Simulation summary

ZnInGaO4 in R3m, point defect Ti_In, ordered host, defect charge +1, defect density 1E20/cm³, carrier scattering of phonons omitted, direction-averaged / HSE06 (partly with r2SCAN force constants) + T-matrix and Boltzmann transport (remark: the same calculation in r2SCAN missed its lab check on dopants that give free carriers; the defect's scattering is probably a little low; the change in the bonds probably reaches beyond the atoms calculated; the real, disordered material conducts heat much less well) / lattice thermal conductivity at room temperature with defect scattering from force-constant changes only: 22.7 W m⁻¹ K⁻¹